DFT results

Within HSE06, the beryllium-manganese pair (Be_Ga–Mn_Ga) in GaN (gallium nitride) (charge -1, spin 2, about Cs symmetry, nucleus: Mn with 4 N at 1.92 to 2.04 Å, part of the defect and with the most spin) (remark: transition-metal guests' couplings missed their lab check; the orbital term is left out, and may be large) is found to have a smallest-magnitude principal value of the ⁵⁵Mn hyperfine tensor of -48.5 MHz, a principal value of A(⁵⁵Mn) with the second-largest magnitude of -96.8 MHz, a largest-magnitude principal value of the ⁵⁵Mn hyperfine tensor of -147 MHz and a core-polarization (CP) term of the ⁵⁵Mn isotropic HFCC of -238 MHz. Within HSE06, Mn on Ge's site in rutile GeO2 (P42/mnm) (charge -1, spin 2, about D2h symmetry, nucleus: Mn with 6 O at 1.92 to 2.04 Å, part of the defect and with the most spin) (remark: transition-metal guests' couplings missed their lab check; the orbital term is left out, and may be large) is found to have a smallest-magnitude principal value of the ⁵⁵Mn hyperfine tensor of -65.4 MHz, a principal value of A(⁵⁵Mn) with the second-largest magnitude of -168 MHz, a largest-magnitude principal value of the ⁵⁵Mn hyperfine tensor of -168 MHz and a core-polarization (CP) term of the ⁵⁵Mn isotropic HFCC of -241 MHz.